At the DFT (r2SCAN) level, Tl4Ca3Mn2S7 [P3m1] shows a net magnetization of 0.0 Bohr magnetons per atom.